{"formula": "GaY₄Ge₃", "sg": "Pmm2", "xc": "r2SCAN", "net magnetic moment μ [μB per atom]": 0.00}
{"formula": "SrInI", "sg": "P-3m1", "xc": "r²SCAN+rVV10", "net magnetic moment μ [μB per atom]": 0.00}
{"formula": "CaSi₂H₄I₂", "sg": "P3m1", "xc": "rev-vdW-DF2", "net magnetic moment μ [μB per atom]": 0.00}
{"formula": "AgY₂I₂", "sg": "P-3m1", "xc": "PBE", "net magnetic moment μ [μB per atom]": 0.00}
{"formula": "Zr3I2Br4", "sg": "Cm", "xc": "vdW-DF-cx", "net magnetic moment μ [μB per atom]": 0.00}
{"formula": "Ru₃NbH", "sg": "Pm-3m", "xc": "r2SCAN", "net magnetic moment μ [μB per atom]": 0.00}
{"formula": "LiBF₄", "sg": "I-4", "xc": "r2SCAN", "net magnetic moment μ [μB per atom]": 0.00}
{"formula": "β-Mg₂P₂O₇", "sg": "C2/m", "xc": "HSE06", "net magnetic moment μ [μB per atom]": 0.00}
{"formula": "PtSrH₃", "sg": "Pm-3m", "xc": "PBEsol", "net magnetic moment μ [μB per atom]": 0.00}
{"formula": "Cu2Ga2Te3S", "sg": "C2", "xc": "r2SCAN", "net magnetic moment μ [μB per atom]": 0.00}
{"formula": "Li₄NH", "sg": "P3m1", "xc": "r2SCAN", "net magnetic moment μ [μB per atom]": 0.00}
{"formula": "LuSb2O4Cl", "sg": "R-3m", "xc": "r2SCAN", "net magnetic moment μ [μB per atom]": 0.00}